First-principles data

4H-SiC [P63mc], Pt on Si's site, on the 2b site with 4 C neighbours at a mean 1.89 Å, in the growth that favours it most, with chemical potentials relative to the elements of -0.86 eV for Pt and -0.59 eV for Si by r²SCAN with HSE06 band edges (remark: not checked against measurements) => formation energy in the +2 charge state with the Fermi level at the valence band maximum 3.48 eV, formation energy in the +1 charge state with the Fermi level at the valence band maximum 4.29 eV, formation energy in the 0 charge state with the Fermi level at the valence band maximum 5.63 eV, formation energy in the -1 charge state with the Fermi level at the valence band maximum 7.48 eV, formation energy in the -2 charge state with the Fermi level at the valence band maximum 10.31 eV, formation energy with the Fermi level at midgap 5.63 eV
zinc-blende aluminium phosphide [F-43m], Mg_i center, dopant-favourable growth limit, μ_Mg − μ_Mg(elemental) = -0.38 eV by r²SCAN with HSE06 band edges + a hydrogenic model with r²SCAN's band mass (remark: a lower state may be missing; not checked against measurements) => formation energy in the +1 charge state with the Fermi level at the valence band maximum 1.16 eV, formation energy in the 0 charge state with the Fermi level at the valence band maximum 3.39 eV
anatase titania, Ru_i center, chemical potentials referenced to the elemental phases by DFT-HSE06 (remark: a lower state may be missing; an unsure finite-size correction; the guest may have taken a host atom's site; a hybrid suits this metal reservoir poorly; not checked against measurements) => formation energy in the +6 charge state with the Fermi level at the valence band maximum -11.21 eV
cubic cadmium(II) sulfide [F-43m], B_Cd center, under the most favourable growth conditions for the dopant, Δμ_B = -0.24 eV and Δμ_Cd = -0.9 eV relative to the elemental phases by r²SCAN with HSE06 band edges + a hydrogenic model with r²SCAN's band mass (remark: not checked against measurements) => formation energy in the 0 charge state with the Fermi level at the valence band maximum 2.08 eV
magnesia, C_O center, under the most favourable growth conditions for the dopant, Δμ_C = 0 eV and Δμ_O = -5.95 eV relative to the elemental phases by r²SCAN with HSE06 band edges (remark: an unsure finite-size correction; not checked against measurements) => formation energy in the +6 charge state with the Fermi level at the valence band maximum -3.00 eV, formation energy in the +5 charge state with the Fermi level at the valence band maximum -3.09 eV, formation energy in the +4 charge state with the Fermi level at the valence band maximum -3.19 eV, formation energy in the +3 charge state with the Fermi level at the valence band maximum -0.66 eV
2H-WS2 [P63/mmc], I on S's site, in the growth that favours it most, with chemical potentials relative to the elements of -1.06 eV for I and -1.37 eV for S by r²SCAN+rVV10 with HSE06 band edges (remark: not converged with the cell's size; the defect may not keep this charge in a larger cell; not checked against measurements) => formation energy in the -2 charge state with the Fermi level at the valence band maximum 6.39 eV
ferroelectric orthorhombic zirconium oxide, As_O center, Wyckoff position 4a, coordinated by 3 Zr and 1 O at 2.23 Å on average, most favourable growth limit, μ_As − μ_As(element) = -0.21 eV and μ_O − μ_O(element) = -4.37 eV by r²SCAN with HSE06 band edges (remark: an unsure finite-size correction; not checked against measurements) => formation energy in the +5 charge state with the Fermi level at the valence band maximum -7.89 eV, formation energy in the +4 charge state with the Fermi level at the valence band maximum -5.15 eV
β-molybdenum disilicide, As_i center, dopant-favourable growth limit, μ_As − μ_As(elemental) = -0.02 eV by r²SCAN with HSE06 band edges + a hydrogenic model with r²SCAN's band mass (remark: an unsure finite-size correction; a lower state may be missing; not checked against measurements) => formation energy in the 0 charge state with the Fermi level at the valence band maximum 9.66 eV
β-gallia, Sr_Ga center, 4i Wyckoff site, 6 O neighbours, mean distance 2.00 Å, most favourable growth conditions, Δμ_Sr = -5.75 eV and Δμ_Ga = -3.57 eV relative to the elemental phases by r²SCAN with HSE06 band edges (remark: not converged with the cell's size; not checked against measurements) => formation energy in the +1 charge state with the Fermi level at the valence band maximum 4.51 eV, formation energy in the -1 charge state with the Fermi level at the valence band maximum 5.35 eV, formation energy with the Fermi level at midgap 3.25 eV
sinoite (disilicon dinitride oxide), Sn_Si center, under the most favourable growth conditions for the dopant, Δμ_Sn = 0 eV and Δμ_Si = -1.69 eV relative to the elemental phases by r²SCAN with HSE06 band edges (remark: not converged with the cell's size; an unsure finite-size correction; not checked against measurements) => formation energy in the -3 charge state with the Fermi level at the valence band maximum 19.18 eV, formation energy in the -4 charge state with the Fermi level at the valence band maximum 25.87 eV
Dy2O3 [Ia-3], Hf on Dy's site, on the 8a site with 6 O neighbours at a mean 2.28 Å, in the growth that favours it most, with chemical potentials relative to the elements of -0.04 eV for Hf and -0.77 eV for Dy by r²SCAN with HSE06 band edges (remark: a lower state may be missing; the guest's 4f shell is frozen; not checked against measurements) => formation energy in the +1 charge state with the Fermi level at the valence band maximum -4.44 eV, formation energy in the -1 charge state with the Fermi level at the valence band maximum 6.29 eV, formation energy with the Fermi level at midgap -1.72 eV
hafnium orthosilicate [I41/amd], La_Si center, under the most favourable growth conditions for the dopant, Δμ_La = -8.22 eV and Δμ_Si = -7.1 eV relative to the elemental phases by r²SCAN with HSE06 band edges (remark: not converged with the cell's size; an unsure finite-size correction; not checked against measurements) => formation energy in the +3 charge state with the Fermi level at the valence band maximum 3.70 eV